* Ti₃Se₄ [P6₃/m], titanium-site aluminum (Al_Ti), 1 out of 12: vdW-DF2 (remark: doubtful: it includes the strain energy of another functional's geometry) substitution energy E_sub 1.51 eV
* Ba₂PdSe(11-20) [R-3m], t_film = 9.1 Å: HSE06 ionization potential 3.29 eV